{"formula": "Mo4BSi", "sg": "P4/mcc", "case": "(101) surface, 9.2 Å film", "xc": "HSE12s", "density of states within about 0.2 eV of the Fermi level [states/eV per atom]": 0.367}
{"formula": "Pb12AuAgBa2", "sg": "I4/mmm", "xc": "PBEsol", "density of states within about 0.4 eV of the Fermi level [states/eV per atom]": 0.403, "energy of mixing from BaAgPb6 and BaAuPb6 in the P4/mmm structure [meV/atom]": -0.484}
{"formula": "Y3Si2", "sg": "P4/mbm", "case": "Gd substituting for Y (Gd(Y)) (4-fold site), 1 out of 18", "xc": "HSE06", "remark": "doubtful", "substitution energy [eV]": 0.14}
{"formula": "W3TaS7Te", "sg": "P3m1", "case": "neutral S monovacancy (V(S)) (site 7 of 7), vs. pure elements, 36 atoms/cell", "xc": "r²SCAN+SOC", "remark": "doubtful: it includes the strain energy of another functional's geometry", "defect formation energy [eV]": 2.83}
{"formula": "(110)-oriented AgPd2Zr surface", "sg": "P4/mmm", "case": "9.7 Å thick", "xc": "HSE06", "remark": "doubtful: it includes the strain energy of another functional's geometry", "surface energy [J/m2]": 1.34}
{"formula": "Ni3Pt5", "sg": "P4/mmm", "case": "Zn substituting for Ni (Zn(Ni)) (site 1 of 2), x_Zn = 8.33%", "xc": "r2SCAN", "density of states within about 0.4 eV of the Fermi level [states/eV per atom]": 0.876, "spin polarisation near the Fermi level [%]": -42.25, "net spin moment of the cell [μB]": 15.49, "largest spin moment on one atom [μB]": 0.969}
{"formula": "NiPt2Te6", "sg": "P-31m", "xc": "HSE06", "remark": "doubtful: it includes the strain energy of another functional's geometry", "energy of formation [eV/atom]": -0.42}
{"formula": "CuMgBa", "sg": "P-62m", "xc": "r2SCAN", "density [g/cm³]": 4.361, "mean distance to the nearest neighbour [Å]": 3.083, "lattice constant a [Å]": 8.273, "lattice constant c [Å]": 4.339, "mean distance from Cu to its 6 nearest neighbours [Å]": 3.135}
{"formula": "(010)-oriented ZnHgMgS3 surface", "sg": "Imm2", "case": "4.0 Å thick", "xc": "PBEsol", "electron affinity [eV]": 3.92}
{"formula": "PbBiO2F", "sg": "P21/m", "xc": "PBEsol", "remark": "doubtful", "hole mass (harmonic mean over directions) [m_e]": 2.022}
{"formula": "theta-Al2O3", "xc": "HSE06", "theoretical widest gap near the Fermi level [eV]": 6.595, "theoretical gap between filled and empty levels [eV]": 6.595, "measured": "band gap 7.4 eV (θ)"}
{"formula": "(010)-oriented CoPS surface", "sg": "P2_1/c", "case": "13.4 Å thick", "xc": "HSE06", "theoretical band gap [eV]": 0.87, "measured": "bulk CoPS (pyrite-type derivative, tetragonal): band gap 0.4 eV (298 K)"}
{"formula": "MoCu2Se4", "sg": "I-42m", "case": "W substituting for Mo (W(Mo)), 1 out of 5", "xc": "r2SCAN", "remark": "doubtful: it includes the strain energy of another functional's geometry", "substitution energy [eV]": 0.17}
{"formula": "Fe2ThGe2", "sg": "I4/mmm", "xc": "PBEsol", "volume [Å³/atom]": 16.2}
{"formula": "Mg5In4Ga", "sg": "P4/mmm", "case": "neutral Mg vacancy (site 3 of 3), 40-atom cell, from the pure elements", "xc": "PET-OMat-S (machine-learned potential)", "remark": "doubtful: it relaxed to a cell whose proportions differ from the given one's by over 8%", "defect formation energy [eV]": 0.56}
{"formula": "SrAgBi", "sg": "P63mc", "case": "(11-20) surface, 9.8 Å film", "xc": "r2SCAN", "electron affinity [eV]": 3.36}
{"formula": "OsLi3O4", "sg": "C2/m", "xc": "PBEsol", "remark": "not the ground state", "bulk modulus [GPa]": 70}
{"formula": "(110)-oriented FeMoTi2 surface", "sg": "P4/mmm", "case": "8.5 Å thick", "xc": "LDA", "work function [eV]": 4.63}
{"formula": "ZnLaMg4", "sg": "Pmma", "case": "neutral Mg monovacancy (V(Mg)) (next to 2 La, 8 Mg and 2 Zn), vs. pure elements, 24 atoms/cell", "xc": "optB86b-vdW", "remark": "doubtful: it includes the strain energy of another functional's geometry", "defect formation energy [eV]": 1.22}
{"formula": "Na2PtS2", "sg": "Immm", "case": "(010) surface, 13.2 Å film", "xc": "r²SCAN+D3(BJ)-ATM", "electron affinity [eV]": 4.21}
{"formula": "Al4Ga2InP7", "sg": "Imm2", "case": "neutral Ga monovacancy (V(Ga)) (site 1 of 2), 28-site supercell", "xc": "PBEsol+D3(BJ)", "theoretical widest gap near the Fermi level [eV]": 0.515, "theoretical gap between filled and empty levels [eV]": 0.000}
{"formula": "CaAuSb", "case": "(10-10) film, about 8 Å thick, with Ag for the outermost Au", "xc": "r2SCAN", "electron affinity [eV]": 3.95}
{"formula": "GaSO3H", "sg": "P-1", "xc": "PBEsol", "theoretical band gap [eV]": 4.16}
{"formula": "RuLaSbO6", "sg": "P312", "case": "Bi substituting for Ru (Bi(Ru)), 1 out of 6", "xc": "r²SCAN+rVV10", "net spin moment of the cell [μB]": 11, "largest spin moment on one atom [μB]": 1.472}